Computed values

amorphous SiO2 with 4.1 OH per nm², reaction [CH3O3S]* + Ru(tmm)(CO)3 → [CH3O3S]Ru(tmm)(CO)2* + CO (Ru(tmm)(CO)3 = tricarbonyl(trimethylenemethane)ruthenium) at a full inhibitor layer of methanesulfonic acid (bound by MeSO3H + OH* → CH3SO3* + H2O; 3.4 per nm²), less one molecule per cell,, 1.45 nm² cell by HSE06-D3(BJ)//r2SCAN+rVV10 (remark: not checked against measurements; an unconfirmed saddle; one patch of a glass that a learned potential made; the slab has a lower form) -> ETS − E(separated reactants) 1.17 eV, activation barrier relative to the adsorbed state 2.06 eV
bare W(110) surface, reaction Ru(tmm)(CO)3 → Ru(tmm)(CO)2* + CO* (Ru(tmm)(CO)3 = tricarbonyl(trimethylenemethane)ruthenium) at a full inhibitor layer of pyridine (bound by pyridine → C5H4N* + ½ H2; 4.7 per nm²), simulation cell cross-section 1.48 nm² by r2SCAN+rVV10 (remark: not checked against measurements; a higher saddle may lie on the way; an unconfirmed saddle; the inhibitors move aside, over an unknown barrier) -> ETS − E(separated reactants) 2.23 eV, activation barrier relative to the adsorbed state 2.72 eV, ΔE‡ shift of the TS level by the inhibitor (inhibited − uninhibited, best site on each) 7.96 eV
amorphous Al2O3 surface with an OH density of 7.2 nm⁻², reaction OH* + tBuCOOH → O2CtBu* + H2O (tBuCOOH = pivalic acid), simulation cell cross-section 1.11 nm² by r2SCAN+rVV10 (remark: this method missed its lab check on barriers; one patch of a glass that a learned potential made; the slab has a lower form) -> ETS − E(separated reactants) -1.26 eV
a-Si3N4 slab terminated by NH2 (4.3 nm⁻²) and NH (4.3 nm⁻²), reaction N-H* + Ru(EtCp)2 → N-Ru(EtCp)* + EtCpH (Ru(EtCp)2 = bis(ethylcyclopentadienyl)ruthenium) at a full inhibitor layer of trichloro(propyl)silane (bound by Si(nPr)Cl3 + H* → SiC3H7Cl2* + HCl; 2.6 per nm²), simulation cell cross-section 1.16 nm² by ωB97M-V//r2SCAN+rVV10 (remark: not checked against measurements; a higher saddle may lie on the way; its edge-sharing tetrahedra may be unusually reactive; one patch of a glass that a learned potential made; the slab has a lower form) -> ETS − E(separated reactants) 3.70 eV, activation barrier relative to the adsorbed state 4.73 eV, ΔE‡ shift of the TS level by the inhibitor (inhibited − uninhibited, best site on each) 1.72 eV